## AgY3S3TeSe in P-6
PET-OMat-S (machine-learned potential) results
average volume per atom: 38 Å³ per atom

## InSc4AlSb6 in Cm
PBE results
mean distance d_avg of the 4 nearest atoms from the Sc site: 2.861 Å